Simulation summary

Compound; Space group; Case; Method; Remark; Result
cubic CdS; #216; temperature: 300, grain: 50, mass of: S, mass: 79.0; Boltzmann equation in r²SCAN, with S's mass set to 79; -; average lattice thermal conductivity at 300 K for a grain size of 50 nm (BTE, r2SCAN, atomic mass of one element modified) 3.30 W/(m·K)
Hf2N; #136; (111) slab; r2SCAN; -; work function 4.06 eV
Be3P2; #122; -; TASK; -; theoretical min. direct gap minus Eg (TASK mGGA) 0.00 eV
Sc6Si10O29; C2; -; r2SCAN; -; "theoretical density 3.26 g/cm^3; ΔE vs. competing phases 27 meV/atom; atomisation energy per atom 6.71 eV per atom"
Na2NiTiO4; P2/c; -; HSE06; with a line 91% as strong at 281 cm⁻¹; HSE06 frequency of the strongest IR mode 335 1/cm
Be5MgPd2Te8; #115; temperature: 300; Boltzmann equation in PET-MAD, on a structure that the potential relaxed and DFT didn't; -; "average phonon thermal conductivity at 300 K from Boltzmann transport with an ML potential 10.00 W/(m·K); κL along the highest-κL direction (BTE, MLIP, 300 K) 13.58 W/(m·K); LTC in the most thermally resistive direction at 300 K from the phonon Boltzmann equation with MLIP force constants 2.84 W/(m·K); lattice thermal conductivity anisotropy ratio κ_max/κ_min at 300 K (BTE, machine-learned potential) 4.79; Tr(κL)/3 of the isotope-pure crystal at 300 K from the phonon Boltzmann equation with an ML interatomic potential 11.13 W/(m·K); mean ratio of phonon linewidth to phonon frequency at 300 K from the Boltzmann equation with MLIP force constants 0.59 %"
Ag2AlBiO12Te2Zn2; #142; temperature: 300; r2SCAN; -; lattice thermal conductivity along the c axis at 300 K (BTE, r2SCAN) 1.40 W/(m·K)
wurtzite CSi; -; carriers: electrons; a model fitted to full electron-phonon transport (PBEsol, on bands fitted to HSE06's); -; optimal orientation-averaged n-type S²σ from a model fitted to full e-ph matrix elements 79 μW/(cm K²)
As3GaInPtSr2; #156; -; r2SCAN; -; bulk modulus K 63 GPa
ordered NaMg0.5Zn0.5P; #33; -; r2SCAN; -; "shear modulus μ 32 GPa; Young's modulus 80 GPa"
V2B2C; R-3m; -; r2SCAN; -; formation energy -0.64 eV per atom
O6Pt2Sn; #12; (201) slab; r2SCAN; -; ionization potential (IP) 6.85 eV
BaIr2O6Sn; #12; temperature: 300, mass of: Ba, mass: 40.0; Boltzmann equation in the hybrid HSE06, with Ba's mass set to 40; -; "wave-like tunneling fraction of κL at 300 K from the HSE06 Boltzmann transport equation with one element's atomic mass altered 1.79 %; HSE06-BTE ratio of four-phonon to total scattering for heat-conducting modes at T = 300 K, with the mass of one atomic species altered 7.7 %; median mean free path for heat conduction at 300 K from the phonon Boltzmann equation with HSE06 and a modified mass for one element 55.5 nm; κL along a at 300 K (HSE06 BTE, one element's mass changed) 25.74 W/(m·K); lattice thermal conductivity along the b axis at 300 K from the Boltzmann transport equation in HSE06 with the atomic mass of one element changed 23.32 W/(m·K); κ_lat,c (300 K, BTE, HSE06, mass substitution on one element) 4.90 W/(m·K)"
AgCuSc2Te4; P3m1; -; HSE06; -; cell volume per atom 27.9 Å³/atom
MoO6SeZn; #18; -; r²SCAN, static, by perturbation theory; -; "static Kurtz–Perry effective NLO coefficient dKP 5.49 pm/V; maximum co-polarised NLO coefficient d in the static limit 7.50 pm/V"
forsterite (Mg2SiO4); Pnma; -; DD-r²SCANH; -; DD-r²SCANH direct–fundamental gap difference Eg,dir − Eg 0.00 eV